r2SCAN+rVV10 run on one Nb atom on a substrate-free InSe single layer with an isolated Se vacancy in the uppermost Se plane, adsorption from the upper side, 63 sheet atoms per supercell finished: energy of the highest occupied state referenced to the atom-side vacuum level = -5.30 eV, ε_LUMO relative to E_vac on the atom's side = -4.31 eV
r2SCAN+rVV10 run on Zn/1H-MoTe2 free-standing monolayer with one Te2 double vacancy, both Te atoms of a column removed (one Zn atom), adsorption configuration, supercell of 61 atoms excluding the adatom finished: energy of the highest occupied state referenced to the atom-side vacuum level = -4.79 eV, ε_LUMO relative to E_vac on the atom's side = -4.22 eV
HSE06+rVV10 on r2SCAN+rVV10 geometries run on single Na atom on suspended 1H-MoS2 monolayer with a nearest opposite-face pair of S vacancies at 4% biaxial tension, adsorption configuration, supercell of 79 atoms excluding the adatom finished: energy of the highest occupied state referenced to the atom-side vacuum level = -5.66 eV, ε_LUMO relative to E_vac on the atom's side = -4.51 eV
r2SCAN+rVV10 run on one In atom on free-standing monolayer 1H-MoS2 with two S vacancies, one in each face and as close as they can be, at 2% biaxial tension, where it lands, in a periodic sheet of 79 atoms finished: energy of the highest occupied state referenced to the atom-side vacuum level = -5.36 eV, ε_LUMO relative to E_vac on the atom's side = -4.75 eV
HSE06+rVV10 on r2SCAN+rVV10 geometries run on one Ca atom on suspended single-layer 1H-MoSe2 with one O substituting for Se on the upper side, adsorption from the upper side, 81 sheet atoms per supercell finished: energy of the highest occupied state referenced to the atom-side vacuum level = -3.74 eV, ε_LUMO relative to E_vac on the atom's side = -3.33 eV
HSE06+rVV10 on r2SCAN+rVV10 geometries run on single Cs atom on bicrystalline freestanding monolayer h-BN, 21.8° tilt boundary, 5-7 ring structure with N-N bonds, adsorption from the upper side, 96 sheet atoms per supercell (remark: the cell has a second, opposite boundary) finished: energy of the highest occupied state referenced to the atom-side vacuum level = -2.34 eV, ε_LUMO relative to E_vac on the atom's side = -1.99 eV
r2SCAN+rVV10 run on one Nb atom on suspended single-layer 1H-WS2 with one O substituting for S on the upper side, adsorption from the upper side, 81 sheet atoms per supercell finished: energy of the highest occupied state referenced to the atom-side vacuum level = -4.22 eV, ε_LUMO relative to E_vac on the atom's side = -3.91 eV
r2SCAN+rVV10 run on single Y atom on bicrystalline freestanding monolayer h-BN, 21.8° tilt boundary, 5-7 ring structure with N-N bonds, adsorption from the upper side, 96 sheet atoms per supercell (remark: the cell has a second, opposite boundary) finished: energy of the highest occupied state referenced to the atom-side vacuum level = -3.15 eV, ε_LUMO relative to E_vac on the atom's side = -2.48 eV